Simulation summary

Calculations on CsSrCO3F (P-6m2, No. 187) (under biaxial strain of -0.75% in the (11-20) plane) with r2SCAN (remark: without LO-TO splitting) yield an ω_max(Γ) of 1453 cm⁻¹.
With r2SCAN, we obtain for TiPdAu (I4mm) (-1.5% biaxial strain in the (110) plane) (remark: without LO-TO splitting) an ω_max(Γ) of 227 cm⁻¹.
Calculations on Ga2Al2N3P (Cmm2) (+0.5% biaxial strain in the (001) plane) with r2SCAN (remark: without LO-TO splitting) yield an ω_max(Γ) of 609 cm⁻¹.
Calculations on La3RuSb (Pm-3m) with PBEsol (remark: without LO-TO splitting) yield an ω_max(Γ) of 135 cm⁻¹.
Calculations on ordered NaAl0.5Ga0.5Se2 (I-42m, No. 121) with r2SCAN (remark: without LO-TO splitting) yield an ω_max(Γ) of 375 cm⁻¹.
Calculations on SbTe5 (P2/m, No. 10) (under biaxial strain of +1% in the (001) plane) with PBEsol (remark: without LO-TO splitting) yield an ω_max(Γ) of 143 cm⁻¹.
Calculations on In3Ga4PAs6 (Cm, No. 8) with PBEsol (remark: without LO-TO splitting) yield an ω_max(Γ) of 340 cm⁻¹.
With Stillinger-Weber (force field), we obtain for Cd3Hg3S4Te2 (P3m1, No. 156) (remark: without LO-TO splitting) an ω_max(Γ) of 363 cm⁻¹.
With MACE-MPA-0 (machine-learned potential), we obtain for LiSr2AgAs2 (P-6m2, No. 187) (remark: without LO-TO splitting) an ω_max(Γ) of 332 cm⁻¹.
Calculations on CdZn4O5 (R3m) (+3% biaxial strain in the (0001) plane, other dimensions held) with PBEsol (remark: without LO-TO splitting) yield an ω_max(Γ) of 523 cm⁻¹.
Calculations on Sc5Pd (C2/m, No. 12) with r2SCAN (remark: without LO-TO splitting) yield an ω_max(Γ) of 232 cm⁻¹.
Calculations on SrMg2Sb2O8 (R-3, No. 148) with r2SCAN+D3(BJ) (remark: without LO-TO splitting) yield an ω_max(Γ) of 797 cm⁻¹.
Calculations on Ta4InC2P (P-6m2, No. 187) with PBEsol (remark: without LO-TO splitting) yield an ω_max(Γ) of 666 cm⁻¹.
With PBEsol, we obtain for Zn2N (Pnnm, No. 58) (using the Co2N cell parameters) (remark: without LO-TO splitting) an ω_max(Γ) of 725 cm⁻¹.
Calculations on Lu2N (R-3m, No. 166) (using the Sc2N cell parameters) with PET-OMat-S (machine-learned potential) (remark: without LO-TO splitting) yield an ω_max(Γ) of 478 cm⁻¹.
Calculations on ZrTaAlC (P-6m2) with PET-MAD-S 1.6 (machine-learned potential) (remark: without LO-TO splitting) yield an ω_max(Γ) of 607 cm⁻¹.
Calculations on Y2N (I41/amd, No. 141) with HSE06 (remark: without LO-TO splitting) yield an ω_max(Γ) of 366 cm⁻¹.
With PBEsol, we obtain for ordered Mg0.5Zn0.5S0.25Se0.75 (P3m1, No. 156) (+2% [11-20] uniaxial strain, lateral dimensions fixed) (remark: without LO-TO splitting) an ω_max(Γ) of 358 cm⁻¹.
With PBEsol, we obtain for MoSi2C3 (I-4m2) (remark: without LO-TO splitting) an ω_max(Γ) of 782 cm⁻¹.
With BEEF-vdW, we obtain for Ag2ThBr6 (P-31m) (remark: without LO-TO splitting) an ω_max(Γ) of 170 cm⁻¹.
With PET-OMAD-S (machine-learned potential), we obtain for ZrAuGa (F-43m, No. 216) (remark: without LO-TO splitting) an ω_max(Γ) of 200 cm⁻¹.
Calculations on Cu2GeTe3 (copper germanium telluride) (Imm2, No. 44) (-2.25% [001] uniaxial strain, lateral dimensions fixed) with PET-OMat-S (machine-learned potential) (remark: without LO-TO splitting) yield an ω_max(Γ) of 214 cm⁻¹.
With SevenNet-l3i5 (machine-learned potential), we obtain for NbMo2 (Cmcm, No. 63) (remark: without LO-TO splitting) an ω_max(Γ) of 213 cm⁻¹.
With PET-OMAD-S+D3(BJ) (machine-learned potential), we obtain for ZrSnPtS6 (P3m1) (+1.5% shear strain between [1-100] and [0001]) (remark: doubtful: it relaxed to a cell whose proportions differ from the given one's by over 8%; without LO-TO splitting) an ω_max(Γ) of 360 cm⁻¹.